Task: estimate the PBEsol result for tetragonal YScN2 (P4/mmm) (m/n superlattice, m = 1, n = 1).
Answer: shear modulus (Hill average) 140.8 GPa, Young's modulus (Hill average) 337.5 GPa, Poisson's ratio (Hill average) 0.198, longitudinal speed of sound in a polycrystal 8.456 km/s, transverse speed of sound in a polycrystal 5.189 km/s and elastic Debye temperature 728.0 K

Task: estimate the HSE06 result for Al2SbAs (P-3m1) (2 + 2 superlattice).
Answer: volume 20 Å³/atom

Task: estimate the PBEsol result for rhombohedral Rb2ZrI3Br3 (R3m) (m/n superlattice, m = 1, n = 1).
Answer: hole mass (harmonic mean over directions) 0.671 m_e

Task: estimate the rSCAN result for orthorhombic AgBi (Pmma).
Answer: reflectance at 589 nm 69.39 %, extinction coefficient at 589 nm 4.163, refractive index at 193 nm 0.776 and extinction coefficient at 193 nm 1.992

Q: What does SevenNet-l3i5 (machine-learned potential) give for BaSrRuNbO6 (R-3m) (2 + 2 superlattice)?
A: The bulk modulus is 168 GPa.

Q: What does r2SCAN give for orthorhombic Ca2Pt2Cd (Immm)?
A: The density of states within about 0.4 eV of the Fermi level is 0.383 states/eV per atom.

Q: What does rMS-RPBEl give for Sc2Mn2CoAl (C2/m) (remark: doubtful: it includes the strain energy of another functional's geometry)?
A: The formation energy is -0.2 eV/atom.

Task: estimate the r²SCAN+SOC result for tetragonal PdCu3 (I4/mmm).
Answer: density of states within about 0.4 eV of the Fermi level 0.313 states/eV per atom

Task: estimate the AM05 result for Ga2PAs (Cm).
Answer: volume 22 Å³/atom

Q: What does HSE06 give for Rb2K2AgAuP2 (Pm) (2 + 2 superlattice)?
A: The mean electron effective mass is 0.37 m_e.

Task: estimate the rSCAN result for tetragonal CoPdNi6Ge4 (P4mm) (m/n superlattice, m = 1, n = 1) (remark: doubtful: it includes the strain energy of another functional's geometry).
Answer: formation energy -0.2 eV/atom

Q: What does SCAN+rVV10 give for CuAgAl2O4 (R-3m) (1 + 1 superlattice)?
A: The mean electron effective mass is 0.77 m_e.

Task: estimate the MS-B86bl result for marcasite-type ruthenium dinitride.
Answer: density of states within about 0.4 eV of the Fermi level 0.426 states/eV per atom

Q: What does PET-OMat-S (machine-learned potential) give for tetragonal La2Pd4Sb2AsP (P-4m2) (m/n superlattice, m = 1, n = 1)?
A: The formation energy is -0.9 eV/atom.

Task: estimate the rVV10 result for trigonal HfNbSeSTe2 (P3m1) (m/n superlattice, m = 1, n = 1).
Answer: elastic constant C33 46.44 GPa, elastic constant C44 12.83 GPa, highest zone-centre vibration of the computed cell 292.4 cm⁻¹ and Poisson's ratio (Hill average) 0.244

Q: What does HSE06 give for tetragonal TaSbRh6 (P4/mmm) (m/n superlattice, m = 1, n = 1)?
A: The formation energy is -0.7 eV/atom.

Task: estimate the vdW-DF-cx result for orthorhombic PdAuSn8 (C222) (m/n superlattice, m = 1, n = 1) (remark: doubtful: it includes the strain energy of another functional's geometry).
Answer: formation energy -0.2 eV/atom

Q: What does rVV10 give for a sheet of MnSeTe (bilayer, 0° twist, Se atop Te)?
A: The net magnetic moment is 1.0 μB/atom.

Q: What does optB88-vdW give for cubic Sr2GaNbO6 (Fm-3m) (remark: doubtful: it includes the strain energy of another functional's geometry)?
A: The formation energy is -3.2 eV/atom.

Task: estimate the PBEsol result for orthorhombic Pt2Pd2Ni2AlGa (Pmmm) (m/n superlattice, m = 1, n = 1).
Answer: net magnetic moment 0.1 μB/atom

Q: What does PBEsol give for orthorhombic Ni3Cu (Imm2)?
A: The formation energy is 0.0 eV/atom.

Task: estimate the r2SCAN result for tetragonal Hf2ZrGeN4O2 (P4mm) (m/n superlattice, m = 2, n = 2) (remark: doubtful: the gap is so narrow that the bands may be crossed or inverted).
Answer: calculated band gap 0.1 eV

Q: What does PBEsol give for Nb2SnSiAs2 (P-4m2) (1 + 1 superlattice)?
A: The volume is 18 Å³/atom.

Task: estimate the PET-OMat-S (machine-learned potential) result for trigonal ZrNbC (P3m1) (m/n superlattice, m = 1, n = 1).
Answer: bulk modulus 157 GPa